{"compound": "CuCa2Ge", "space_group": "Amm2, No. 38", "method": "DFT-PBEsol", "E_form [eV/atom]": -0.39}
{"compound": "AlGaIn2P4", "space_group": "Cm, No. 8", "method": "DFT-r2SCAN", "E_form [eV/atom]": -0.49}
{"compound": "Sn2CGe", "space_group": "P3m1", "method": "rev-vdW-DF2", "E_form [eV/atom]": 0.69}
{"compound": "barium iron niobate (Ba2FeNbO6)", "space_group": "P4/mmm, No. 123", "method": "DFT-PBE", "E_form [eV/atom]": -2.51}
{"compound": "NbMoN", "space_group": "P3m1, No. 156", "method": "DFT-PBEsol", "E_form [eV/atom]": -0.60}
{"compound": "MnNiP", "space_group": "Pnma", "method": "DFT-r2SCAN", "remark": "doubtful: it includes the strain energy of another functional's geometry", "E_form [eV/atom]": -0.60}
{"compound": "AlNbTiC", "space_group": "P-3m1, No. 164", "method": "PET-OMat-S (machine-learned potential)", "E_form [eV/atom]": -0.64}
{"compound": "Re2AuCuO8", "space_group": "I-4, No. 82", "method": "PW91", "remark": "doubtful: it includes the strain energy of another functional's geometry", "E_form [eV/atom]": -1.09}
{"compound": "NaBiTe2", "space_group": "R-3m", "method": "DFT-PBE", "remark": "doubtful: it includes the strain energy of another functional's geometry", "E_form [eV/atom]": -0.54}
{"compound": "Pb3ZrTi2O9", "space_group": "Cmmm", "method": "SevenNet-0 (machine-learned potential)", "E_form [eV/atom]": -2.35}
{"compound": "Ti2Ni", "space_group": "Fm-3m, No. 225", "method": "optB86b-vdW", "E_form [eV/atom]": 0.05, "measured": "Ti2Ni (Fd-3m): formation enthalpy = -20 kcal/mol (298 K)"}
{"compound": "AlInTa4C2", "space_group": "P-6m2, No. 187", "method": "PET-OMat-S (machine-learned potential)", "E_form [eV/atom]": -0.49}
{"compound": "InBNSb", "space_group": "P3m1, No. 156", "method": "SevenNet-0 (machine-learned potential)", "remark": "doubtful: it relaxed to a cell whose proportions differ from the given one's by over 8%", "E_form [eV/atom]": 0.05}
{"compound": "CoRe2Si", "space_group": "F-43m, No. 216", "method": "DFT-r2SCAN", "remark": "doubtful: it includes the strain energy of another functional's geometry", "E_form [eV/atom]": 0.02}
{"compound": "NbPt2S6", "space_group": "C2/m", "method": "PET-OMat-S (machine-learned potential)", "remark": "doubtful: it includes the strain energy of another functional's geometry", "E_form [eV/atom]": -0.46}
{"compound": "VTiWNbO8", "space_group": "Cm, No. 8", "method": "DFT (LDA)", "E_form [eV/atom]": -2.74}
{"compound": "Nb2CSi", "space_group": "R-3m", "method": "PET-OMat-S (machine-learned potential)", "E_form [eV/atom]": -0.41}
{"compound": "GeSnSe4", "system": "atomically thin sheet", "method": "DFT-r2SCAN", "remark": "doubtful: it includes the strain energy of another functional's geometry", "E_form [eV/atom]": -0.26}
{"compound": "AlB4N5", "space_group": "R3m, No. 160", "method": "PET-MAD-S 1.6 (machine-learned potential)", "E_form [eV/atom]": -1.17}
{"compound": "Ta2Si4C5Ge", "space_group": "P3m1, No. 156", "method": "DFT-PBEsol", "remark": "doubtful: it includes the strain energy of another functional's geometry", "E_form [eV/atom]": 0.02}
{"compound": "Ga3InB2P6", "space_group": "P3m1, No. 156", "method": "DFT-PBE", "remark": "doubtful: it includes the strain energy of another functional's geometry", "E_form [eV/atom]": -0.09}
{"compound": "AlGaPAs", "space_group": "Fmm2", "method": "PET-OMat-S (machine-learned potential)", "E_form [eV/atom]": -0.46}
{"compound": "AlYPAs", "space_group": "R3m, No. 160", "method": "DFT (LDA)", "E_form [eV/atom]": -0.62}
{"compound": "AuCu3-type Ga3Sc", "method": "PET-OMAD-S (machine-learned potential)", "E_form [eV/atom]": -0.55}